| formula | space group | theory | result | experimental value |
|---|---|---|---|---|
| intermetallic Ni₃Ga₄ | Ia3̄d | r2SCAN meta-GGA | density 8.29 g/cm³; formation energy with respect to competing phases 13 meV per atom; energy of cohesion 4.02 eV per atom; density of states at the Fermi level 0.39 per eV per atom | - |
| Ti₄B₂C₂O | P3̄m1 | r2SCAN meta-GGA | density 4.89 g/cm³; formation energy with respect to competing phases 12 meV per atom; energy of cohesion 6.92 eV per atom; density of states at the Fermi level 0.19 per eV per atom | - |
| Bi₂₅FeO₃₉ (bismuth iron oxide) | P1 | r2SCAN+U | density 9.12 g/cm³; formation energy with respect to competing phases 5 meV per atom | - |
| Y₃Te₂Se₂ | C2/m | r2SCAN+rVV10 | density 5.37 g/cm³; formation energy with respect to competing phases 16 meV per atom; energy of cohesion 5.26 eV per atom; density of states at the Fermi level 0.32 per eV per atom | - |
| Cr₂RuO₆ (chromium ruthenium oxide) | P4₂/mnm | r2SCAN+U | density 5.58 g/cm³; formation energy with respect to competing phases -11 meV per atom; density of states at the Fermi level 0.16 per eV per atom | - |
| Mg₅SeS₄ | I4/mmm | r2SCAN meta-GGA | density 3.00 g/cm³; formation energy with respect to competing phases 13 meV per atom; energy of cohesion 3.91 eV per atom | - |
| Sn₆SiO₈ | P6₃mc | r2SCAN meta-GGA | density 5.24 g/cm³; formation energy with respect to competing phases 45 meV per atom; energy of cohesion 4.81 eV per atom | - |
| Si₃H₄ | P2₁/m | r2SCAN meta-GGA | density 1.30 g/cm³; formation energy with respect to competing phases 37 meV per atom; energy of cohesion 3.30 eV per atom | - |
| HfTiN₂ (hafnium titanium nitride) | P6₃/mmc | r2SCAN meta-GGA | density 9.91 g/cm³; formation energy with respect to competing phases 53 meV per atom; energy of cohesion 7.03 eV per atom; density of states at the Fermi level 0.27 per eV per atom | - |
| YRh₃O₆ (yttrium rhodium oxide) | C2/m | r2SCAN meta-GGA | density 6.61 g/cm³; formation energy with respect to competing phases 62 meV per atom; energy of cohesion 5.36 eV per atom | - |
| CaY₅P₂S₄ | C2/m | r2SCAN meta-GGA | density 4.24 g/cm³; formation energy with respect to competing phases 23 meV per atom; energy of cohesion 5.64 eV per atom; density of states at the Fermi level 0.31 per eV per atom | - |
| TlYHgTe₃ (thallium yttrium mercury telluride) | Cmcm | r2SCAN meta-GGA | density 7.24 g/cm³; formation energy with respect to competing phases 31 meV per atom; energy of cohesion 3.12 eV per atom | - |
| TiNb2 | P-3m1 | r2SCAN+rVV10 | density 7.34 g/cm³; formation energy with respect to competing phases 32 meV per atom; energy of cohesion 6.12 eV per atom; density of states at the Fermi level 1.33 per eV per atom | - |
| LaNiPO | P4/nmm | r2SCAN meta-GGA | density 6.13 g/cm³; formation energy with respect to competing phases -40 meV per atom; energy of cohesion 5.83 eV per atom; density of states at the Fermi level 0.33 per eV per atom | - |
| intermetallic ScCuAl₄ | I4/mmm | r2SCAN meta-GGA | density 3.82 g/cm³; formation energy with respect to competing phases 17 meV per atom; energy of cohesion 4.11 eV per atom; density of states at the Fermi level 0.24 per eV per atom | - |
| SnTe | R3m | r2SCAN meta-GGA | density 6.22 g/cm³; formation energy with respect to competing phases -37 meV per atom; energy of cohesion 3.03 eV per atom | SnTe (Fm-3m): cohesive energy 568 kJ/mol (heats of formation); SnTe (NaCl structure, Fm-3m): density 6.51 g/cm³ |
| Mn₃ScO₆ (manganese scandium oxide) | Ibca | r2SCAN meta-GGA | density 4.70 g/cm³; formation energy with respect to competing phases 32 meV per atom; energy of cohesion 5.58 eV per atom | - |
| K₂NiF₅ (potassium nickel fluoride) | Pnma | r2SCAN+U | density 3.43 g/cm³; formation energy with respect to competing phases 11 meV per atom | - |
| LaYSnTe₇ (lanthanum yttrium tin telluride) | Amm2 | optB86b-vdW | density 6.51 g/cm³; formation energy with respect to competing phases 40 meV per atom; density of states at the Fermi level 0.34 per eV per atom | - |
| TlIn₃P₄ (thallium indium phosphide) | P4̄3m | r2SCAN+rVV10 | density 5.39 g/cm³; formation energy with respect to competing phases 54 meV per atom; energy of cohesion 3.28 eV per atom | - |
| RbRhS₂ (rubidium rhodium sulfide) | R3̄m | r2SCAN+rVV10 | density 5.05 g/cm³; formation energy with respect to competing phases -50 meV per atom; energy of cohesion 4.13 eV per atom | - |
| CuTaO₃ (copper tantalum oxide) | C2/m | r2SCAN+U | density 7.06 g/cm³; formation energy with respect to competing phases 29 meV per atom | - |
| Li2BaGa2O2N2 | P42/m | DFT-LDA | density 5.49 g/cm³; formation energy with respect to competing phases 50 meV per atom | - |
| KHoS₂ (potassium holmium sulfide) | R3̄m | r2SCAN+rVV10 | density 4.43 g/cm³; formation energy with respect to competing phases -215 meV per atom | - |